Simulation summary

With optB86b-vdW on r2SCAN geometries, we obtain for a Ti atom occupying a Si lattice site (Ti<sub>Si</sub>) in cubic trinickel silicide (Ni<sub>3</sub>Si) in Pm-3m, no. 221 (remark: not checked against measurements) a defect formation energy of dissolved Ti, chemical potentials fixed by bulk Ti and bulk Si of 0.01 eV.
Calculations on a single interstitial Ag atom in a-TiO<sub>2</sub> (defect charge +1, E<sub>F</sub> at mid-gap, mean over cells (lowest-energy site in each)) with DD-PBE0 on r2SCAN geometries (remark: not checked against measurements; a learned potential made the glass) yield an E<sub>sol</sub> (ref. free Ag atom) of -2.48 eV.